DFT results

Compound; Space group; Functional; Result; experimental value
ScCo4B4; I41/acd; DFT (r2SCAN); "mass per unit volume 6.50 g/cm³; ΔE vs. competing phases 2 meV atom⁻¹; cohesive energy 5.74 eV/atom; D(EF) 0.27 per eV per atom"; -
monoclinic lithium aluminate; C2/c; DFT (r2SCAN); "mass per unit volume 3.51 g/cm³; ΔE vs. competing phases 15 meV atom⁻¹; cohesive energy 5.67 eV/atom"; LiAlO2 (phase not stated): density 2.615 g/cm³
cubic ScPt2Al; Fm-3m; DFT (r2SCAN); "mass per unit volume 11.98 g/cm³; ΔE vs. competing phases 80 meV atom⁻¹; cohesive energy 5.93 eV/atom; D(EF) 0.42 per eV per atom"; -
tetragonal LaRu2Si2; I4/mmm; DFT-PBE; "mass per unit volume 7.34 g/cm³; ΔE vs. competing phases -148 meV atom⁻¹; cohesive energy 6.24 eV/atom; D(EF) 0.42 per eV per atom"; -